BaSrPt2O6 (Amm2, orthorhombic)
functional: MACE-MPA-0 (machine-learned potential)
E_f: -1.58 eV atom⁻¹

Li3MoO3F3 (R3, rhombohedral), under 6 GPa
functional: PBEsol+DMFT
calculated band gap: 4.72 eV

Ba4Sr6PdPt (C2/m)
functional: SOGGA
remark: doubtful: it includes the strain energy of another functional's geometry
alloy formation enthalpy from the Immm parent compounds Ba2Sr3Pd and Ba2Sr3Pt: -1.128 meV per atom

Pb4SnSe2Te3 (R3m, rhombohedral), -4.5% biaxial (0001) strain at constant perpendicular cell length
functional: HSEsol+SOC
calculated band gap: 0.00 eV

RbKPdBr3Cl (Pm, monoclinic)
functional: DFT (r2SCAN)
calculated band gap: 1.52 eV

K2SCl4IBr (I4)
functional: r2SCAN-L
atomic volume: 28.6 A^3/atom

Mg2Ge2P3N (C2, monoclinic)
functional: DFT-PBEsol
shear sound speed (polycrystalline): 3.236 km/s
ΘD (elastic): 405.8 K

PtAu2Cu9 (P-3m1, trigonal)
functional: MACE-MPA-0 (machine-learned potential)
remark: without LO-TO splitting
highest phonon wavenumber at q = 0 (without LO–TO splitting): 210 cm-1